At the LDA level, a (110) film of LiI (with a thickness of about 10 Å) shows an ionization potential (IP) of 5.9 eV.

At the HSE06@PBE level, a sheet of CaFCl (space group P3m1) (1 layer) (remark: doubtful) shows an EA of 2.0 eV.

According to PET-OMat-S (machine-learned potential), Mo8V2Ge3Si3 (space group C2, no. 5) has a cell volume per atom of 14 Å3/atom.

According to GGA-PBEsol, the neutral O interstitial in zinc-blende ZrC (carbon-rich, 32 atoms/cell) (remark: doubtful: it includes the strain energy of another functional's geometry) has a formation energy E_f of -2.2 eV.